According to r2SCAN shifted to the HSE06 gap, Bi1 La1 O1 Zn1 (space group P4/nmm) has a calculated onset energy in excess of the band gap E_g of 1.30 eV, a direct optical absorption onset E_onset at 10 μm⁻¹ of 2.04 eV, a direct-transition absorption coefficient α(589 nm) of 11 per μm and a maximum theoretical PV efficiency for a 0.5-micrometer-thick absorber (direct absorption only) of 5.1 %.

At the r2SCAN+rVV10 shifted to the HSE06 gap level, Ga1 Se1 (space group C2/m) shows a calculated onset energy in excess of the band gap E_g of 0.80 eV, a direct optical absorption onset E_onset at 10 μm⁻¹ of 3.29 eV, a direct-transition absorption coefficient α(589 nm) of 0.00 per μm and a maximum theoretical PV efficiency for a 0.5-micrometer-thick absorber (direct absorption only) of 9.6 %.

According to r2SCAN+rVV10 shifted to the HSE06 gap, Ba1 Br6 Ce1 (space group Cc) has a calculated onset energy in excess of the band gap E_g of 0.15 eV, a direct optical absorption onset E_onset at 10 μm⁻¹ of 2.83 eV, a direct-transition absorption coefficient α(589 nm) of 0.00 per μm and a maximum theoretical PV efficiency for a 0.5-micrometer-thick absorber (direct absorption only) of 10.9 %.

At the r2SCAN+rVV10 shifted to the HSE06 gap level, C20H32Cl2MnN4O12 (space group P-1) shows a calculated onset energy in excess of the band gap E_g of 0.33 eV, a direct optical absorption onset E_onset at 10 μm⁻¹ of 3.74 eV, a direct-transition absorption coefficient α(589 nm) of 0.00 per μm and a maximum theoretical PV efficiency for a 0.5-micrometer-thick absorber (direct absorption only) of 4.1 %.

At the r2SCAN+rVV10 shifted to the HSE06 gap level, C18H8N2 (space group P21/c) shows a calculated onset energy in excess of the band gap E_g of 0.01 eV, a direct optical absorption onset E_onset at 10 μm⁻¹ of 2.68 eV, a direct-transition absorption coefficient α(589 nm) of 0.00 per μm and a maximum theoretical PV efficiency for a 0.5-micrometer-thick absorber (direct absorption only) of 9.2 %.

According to r2SCAN+rVV10 shifted to the HSE06 gap, Hf1 Se4 Ti1 (space group P2/m) has a calculated onset energy in excess of the band gap E_g of 0.16 eV, a direct optical absorption onset E_onset at 10 μm⁻¹ of 1.30 eV, a direct-transition absorption coefficient α(589 nm) of 51 per μm and a maximum theoretical PV efficiency for a 0.5-micrometer-thick absorber (direct absorption only) of 11.6 %.

At the r2SCAN+rVV10 shifted to the HSE06 gap level, Br6 Na2 Os1 (space group P21/c) shows a calculated onset energy in excess of the band gap E_g of 0.03 eV, a direct optical absorption onset E_onset at 10 μm⁻¹ of 1.62 eV, a direct-transition absorption coefficient α(589 nm) of 7.2 per μm and a maximum theoretical PV efficiency for a 0.5-micrometer-thick absorber (direct absorption only) of 29.2 %.

According to r2SCAN+U+rVV10 shifted to the HSE06 gap, RbAg2MnCl8 (space group P-1) has a calculated onset energy in excess of the band gap E_g of 0.01 eV, a direct optical absorption onset E_onset at 10 μm⁻¹ of 1.60 eV and a maximum theoretical PV efficiency for a 0.5-micrometer-thick absorber (direct absorption only) of 32.7 %.

According to r2SCAN shifted to the HSE06 gap, K3IrO3 (space group P63/mmc) has a calculated onset energy in excess of the band gap E_g of 0.04 eV, a direct optical absorption onset E_onset at 10 μm⁻¹ of 4.70 eV, a direct-transition absorption coefficient α(589 nm) of 0.00 per μm and a maximum theoretical PV efficiency for a 0.5-micrometer-thick absorber (direct absorption only) of 7.2 %.

At the r2SCAN+rVV10 shifted to the HSE06 gap level, KPuBr5 (space group C2/c) shows a calculated onset energy in excess of the band gap E_g of 0.12 eV, a direct optical absorption onset E_onset at 10 μm⁻¹ of 2.84 eV, a direct-transition absorption coefficient α(589 nm) of 3.4 per μm and a maximum theoretical PV efficiency for a 0.5-micrometer-thick absorber (direct absorption only) of 19.9 %.

At the r2SCAN+U+rVV10 shifted to the HSE06 gap level, Cl6 Cr2 K1 (space group P-31m) shows a calculated onset energy in excess of the band gap E_g of 0.03 eV, a direct optical absorption onset E_onset at 10 μm⁻¹ of 0.62 eV and a direct-transition absorption coefficient α(589 nm) of 0.00 per μm.

According to r2SCAN shifted to the HSE06 gap+SOC, Br2 Rb1 Tl1 (space group P4/mmm) has a calculated onset energy in excess of the band gap E_g of 0.80 eV, a direct optical absorption onset E_onset at 10 μm⁻¹ of 3.74 eV, a direct-transition absorption coefficient α(589 nm) of 0.00 per μm and a maximum theoretical PV efficiency for a 0.5-micrometer-thick absorber (direct absorption only) of 2.5 %.